Task: estimate the DFT-PBEsol result for the (110) surface of TaPt3Ni (C2/c) (8.5 Å film).
Answer: surface energy 2.55 J/m2

Task: estimate the TM result for the neutral N vacancy (next to 3 Nb and 3 Zr) in ZrTiNb2N4 (P3m1) (32 atoms/cell).
Answer: density of states within about 0.4 eV of the Fermi level 0.368 states/eV per atom

Task: estimate the r2SCAN+rVV10 result for Y3GaSe2(010) surface (Immm) (slab thickness = 8.6 Å) (remark: doubtful: it includes the strain energy of another functional's geometry).
Answer: surface energy 0.91 J/m2

Task: estimate the r2SCAN+SOC result for LaPdZn (P31m).
Answer: density of states within about 0.4 eV of the Fermi level 0.648 states/eV per atom

Q: What does DFT-HSE06 give for the (11-20) surface of K2CuCoH6 (P-3m1) (11.1 Å film)?
A: The distance between the film's outermost nuclei is 10.24 Å and the shortest distance between two atoms is 1.555 Å.

Task: estimate the DFT-r2SCAN result for Cs2GeSeTe(010) surface (P2_1/m) (slab thickness = 8.8 Å).
Answer: electron affinity 2.09 eV

Task: estimate the DFT-HSE06 result for HfTa2MoC4(010) surface (C2/m) (slab thickness = 7.9 Å).
Answer: calculated band gap 0.00 eV

Task: estimate the DFT-PBEsol result for Fr4OCl2(100) surface (I4/mmm) (slab thickness = 14.5 Å).
Answer: electron affinity 1.78 eV

Q: What does PBEsol+DMFT give for NiAuIn2 (P-3m1)?
A: The largest lasting moment of a d shell in the paramagnet is 0.034 μB, the largest instantaneous moment of a d shell is 0.949 μB and the mass enhancement of the quasiparticles is 1.115.

Q: What does optB86b-vdW give for Nb3In(110) surface (P4/mmm) (slab thickness = 9.6 Å) (remark: doubtful: it includes the strain energy of another functional's geometry)?
A: The surface energy is 2.03 J/m2.

Q: What does r2SCAN+SOC give for the (010) surface of Sc2Te3 (C2/m) (18.2 Å film)?
A: The electron affinity is 4.47 eV.

Task: estimate the DFT-HSE06 result for Ni8Sb(100) surface (I4/mmm) (slab thickness = 11.3 Å).
Answer: calculated band gap 0.00 eV

Task: estimate the DFT-r2SCAN result for the (11-20) surface of Pb2SnS2Te (P-3m1) (6.4 Å film).
Answer: work function 4.02 eV

Task: estimate the rVV10 result for a neutral Ga interstitial in InGa7Se5S3 (P3m1) (48-atom cell) (remark: doubtful).
Answer: calculated widest gap near the Fermi level 0.567 eV

Task: estimate the DFT-PBEsol result for Hf5TiN5 (C2/m).
Answer: bulk modulus 250 GPa

Task: estimate the DFT-HSE06 result for MgZnHg2SeTe3 (Pmm2) (remark: doubtful: it includes the strain energy of another functional's geometry).
Answer: formation energy -0.59 eV/atom

Task: estimate the DFT-HSE06 result for a neutral Sb interstitial in GeBiSbTe4 (P2) (28-atom cell).
Answer: calculated gap between filled and empty levels 0.000 eV

Task: estimate the HSE06+D3 result for a sheet of RhTeBr (C2/m) (2 layers).
Answer: electron affinity 4.18 eV

Task: estimate the r2SCAN+SOC result for P substituting for Sb (site 1 of 6) in In4GaAlSb6 (Pmm2) (1 in 12) (remark: doubtful).
Answer: substitution energy 0.10 eV

Q: What does DFT (LDA) give for TiV2Mo(110) surface (F-43m) (slab thickness = 8.6 Å)?
A: The calculated band gap is 0.00 eV.

Q: What does DFT-PBEsol give for SnGeO4(001) surface (C2/m) (slab thickness = 14.8 Å)?
A: The electron affinity is 5.97 eV.

Q: What does HSEsol give for L12 trinickel aluminide(311) surface (slab thickness = 6.4 Å) (remark: doubtful)?
A: The work function is 4.36 eV.

Task: estimate the DFT-PBEsol result for Ca5MgSe6 (P-62m) (remark: doubtful: the cell and its end members may not have kept one structure).
Answer: energy of mixing from MgSe and CaSe in the P63mc structure 17.36 meV/atom

Q: What does DFT (LDA) give for Cu2CdSnTe4 (I-42m)?
A: The calculated gap between filled and empty levels is 0.000 eV.